- partially I-substituted Si(111):H (one H per top Si atom, 7.8 H nm⁻² exchanged for I), removal of one surface atom as SiI(g), 1.15 nm² cell: rev-vdW-DF2//r²SCAN+rVV10 (remark: not checked against measurements; an upper bound) ΔE_rem (minimum over sites found, any ligands supplied by the surface) 5.17 eV